B2 BaSe by DFT (PBEsol) → mean electron effective mass 0.30 electron masses
Zn2OCl2 [Fddd], +1% uniaxial strain along [001] by DFT (r2SCAN) → mean electron effective mass 0.32 electron masses
CsBrF6 [R-3m, no. 166], ε_[0001] = -1.5%, uniaxial by DFT (PBEsol) (remark: doubtful) → mean electron effective mass 2.08 electron masses
Sr2PbH8 [C2/m] by optB88-vdW → mean electron effective mass 0.62 electron masses
BaSrTiSe4 [P2_1/m, no. 11] by LAK → mean electron effective mass 1.34 electron masses
Ba2YNbO6 [Fm-3m], +2.4% biaxial strain in the (001) plane by DFT (r2SCAN) (remark: doubtful) → mean electron effective mass 0.76 electron masses
zinc-blende BeTe, under biaxial strain of +1.6% in the (111) plane, other dimensions fixed by LDA+SOC → mean electron effective mass 0.36 electron masses
MgMn2Zn3S2Se4 [Cm, no. 8], using the MgZn3Cd2S2Se4 cell parameters by DFT (r2SCAN) → mean electron effective mass 0.15 electron masses
brookite TiO2 by optPBE-vdW → mean electron effective mass 1.37 electron masses [lab value: TiO2 (anatase, I41/amd): electron mass 1 m_e (single crystal)]
CdAuF5 [P-1, no. 2], using the CaAuF5 cell parameters by DFT (PBEsol) (remark: doubtful) → mean electron effective mass 1.97 electron masses
Na2ZnSiTe4 [I-4] by optB88-vdW+U → mean electron effective mass 1.15 electron masses
C8H5ClN4 [P-1], at 4.5 GPa by HSE06+D3(BJ) (remark: doubtful: the cell isn't fully relaxed) → mean electron effective mass 1.14 electron masses
InAlB2N4 [I-42m, no. 121] by DFT (PBEsol) → mean electron effective mass 0.34 electron masses
XeC2O4F2 [C2/m, no. 12] by SCAN+rVV10 → mean electron effective mass 1.95 electron masses
Zn2PN3 [Cmce, no. 64] by DFT (LDA) → mean electron effective mass 0.51 electron masses
N-Nb2O5 [C2/m], +1% biaxial strain in the (001) plane by hybrid DFT (HSE06) → mean electron effective mass 0.70 electron masses [lab value: Nb2O5 (α): electron mass 4 m_e (oxygen-deficient, n-type, Seebeck effect)]
C10H10O2S2 [C2/c, no. 15], -1.5% isotropic strain within the (010) plane by r2SCAN+rVV10 → mean electron effective mass 2.39 electron masses
CaSiCl6 [Fm-3m, no. 225] by TASK (remark: doubtful) → mean electron effective mass 0.61 electron masses
GeBiSe3 [R-3] by rev-vdW-DF2 (remark: doubtful: the gap is so narrow that the bands may be inverted) → mean electron effective mass 0.10 electron masses
CdHg3Mg4S2Se6 [Cm, no. 8], ε_[010] = -2%, uniaxial by DFT (PBEsol) (remark: doubtful: the gap is so narrow that the bands may be inverted) → mean electron effective mass 0.06 electron masses
Lu2TaNbO8 [P-1, no. 2] by DFT (r2SCAN) → mean electron effective mass 4.66 electron masses
Cs3MoO3H3 [R3, no. 146], ε_[1-100] = +1%, uniaxial by DFT (PBEsol) → mean electron effective mass 1.08 electron masses
Mg8SeTe7 [Fmm2, no. 42], +1.5% isotropic strain within the (100) plane by hybrid DFT (HSE06) → mean electron effective mass 0.19 electron masses
Ca2SnO4 [Pbam], -1.5% biaxial strain in the (010) plane by DFT (PBEsol) → mean electron effective mass 0.37 electron masses
Na2TlPO4 [I-42m, no. 121] by optPBE-vdW → mean electron effective mass 0.68 electron masses
BaAl2TiO6 [R32, no. 155] by DFT (LDA) → mean electron effective mass 0.97 electron masses
SnO [Cmce, no. 64], 6 GPa by r2SCAN+D3(BJ) → mean electron effective mass 0.24 electron masses
ZnV2O6 [Amm2, no. 38] by DFT (PBEsol) → mean electron effective mass 1.54 electron masses
C18H12N4 [P-1, no. 2], 0.5 GPa by PBEsol+D3 → mean electron effective mass 1.17 electron masses
ZnSnSSe [P6_3mc, no. 186], +0.5% isotropic strain within the (0001) plane by MS-PBEl → mean electron effective mass 0.45 electron masses
MgZnPbMnO6 [R3, no. 146] by DFT (PBEsol) → mean electron effective mass 0.88 electron masses
La4SnPbO10 [P2/m, no. 10], +4.5% strain along [010], no Poisson relaxation by DFT (PBEsol) → mean electron effective mass 0.36 electron masses